First-principles data

* amorphous InGaZnO4, O atom (neighbours Ga at 1.82 Å (which has 4 O), Zn at 2.02 Å (5 O), In at 2.10 Å (6 O)), defect-free, quenched sample 5, 1 eV broadening, energy scale calibrated to ZnO's measured peak: r2SCAN with a full core hole (remark: not checked against measurements; a learned potential made the glass) O K-edge XAS peak cross-section (1st of 3 peaks) 1.01 Mb, maximum cross-section σ_max of O K-edge absorption peak 2 of 3 0.88 Mb, peak absorption cross section σ_peak at the oxygen K edge (3rd peak out of 3) 0.51 Mb
* methylated amorphous SiO2 (a model of SiOCH), with 2.8 Si-CH3 and 1.4 OH per nm², carrying the product of Ru(chd)(CO)3 → Ru(chd)(CO)2* + CO, reaction Ru(chd)(CO)2* + H2 → Ru(chd)(CO)(H2)* + CO, cell footprint 1.45 nm², gas pressure set to 10 Pa: transition-state theory on rev-vdW-DF2//r2SCAN+rVV10 (remark: not checked against measurements; an approximate top, which may be no true saddle; an unconfirmed saddle; one patch of a glass that a learned potential made; the slab may have a lower form; with estimated vibrations) log10 of the site-normalised net rate (s⁻¹) at 150 °C, parallel reactions not considered -14.9, log10 of the site-normalised net rate (s⁻¹) at 250 °C, parallel reactions not considered -11.5, log10 of the site-normalised net rate (s⁻¹) at 350 °C, parallel reactions not considered -9.3, log10 of the site-normalised net rate (s⁻¹) at 450 °C, parallel reactions not considered -7.8
* free-standing TiO2(100) thin film (rutile, P42/mnm, 6 cation layers), (2×2) cell, 3 NH3(ads)/54 Å² on each side: r2SCAN+rVV10 (remark: not checked against measurements; these methods wrongly put other TiO2 phases below rutile) energy relative to bulk rutile (P42/mnm) and isolated NH3 at 0 K 34.9 meV per cation
* solid Al(C7H19Si2)2(C5H11Si) (C7H19Si2 has SMILES C[Si](C)(C)[CH-][Si](C)(C)C, C5H11Si has SMILES [CH-]=C[Si](C)(C)C), molecular solid, P-1, 2 f.u. per primitive cell: rev-vdW-DF2 crystal density 1.011 g/cm^3
* gaseous EtCOOH, name: propionic acid: ωB97X-D3(BJ) Hirshfeld charge summed over the atoms of the CH3 moiety 0.03 e, Hirshfeld charge summed over the atoms of the CH2 moiety 0.04 e, Hirshfeld charge on the C atom not bonded to H 0.19 e, Hirshfeld charge summed over the atoms of the OH moiety 0.01 e, Hirshfeld charge on the O atom not bonded to H -0.28 e
* α-Al2O3 (0001) (hydroxylated, bridging OH: 15.3 nm⁻²), F atom (bonded to Mo; accepting an H bond from O; one of 5 alike) of intact adsorbed MoF6, adsorbed at an areal density of 0.73/nm²: PBEsol ΔSCF on r2SCAN+rVV10 geometries (remark: not checked against measurements; a bond of the surface opens; less sure, as electrons probably drifted into a level that the hole pulls down) F 1s binding energy shift relative to F bonded to Mo in gas-phase MoF6 -4.31 eV
* Si0.5Ge0.5(100)-(2×1), with one Cl on each dimer atom, etch step (*Si)SiCl3 + Cl(g) → *Si• + SiCl4(g) (Cl• breaking the last Si-Si back bond; once the site has reacted with 2 Cl2), 1.22 nm² supercell: rev-vdW-DF2//r2SCAN+rVV10 (remark: not checked against measurements; includes the strain of a crowded layer; one random arrangement of the alloy; without the halogen atom's spin-orbit coupling) pre-reaction adsorption energy, negative for a bound state -0.51 eV
* self-trapped holes (a peroxide at charge +2) in amorphous Ga-Zn oxide (Ga:Zn = 1:1), on atoms within a few Å of an O site at the top of the valence band, originally bonded to Zn at 1.90 Å, Zn at 1.91 Å, Zn at 1.93 Å: r²SCAN (remark: a learned potential made the glass; not checked against measurements, and a related check on crystals missed; one site in one model; the holes would rather be in the valence band) trap depth Ec − Et (2+/0) 1.95 eV, trap level Et − Ev (2+/0) -0.19 eV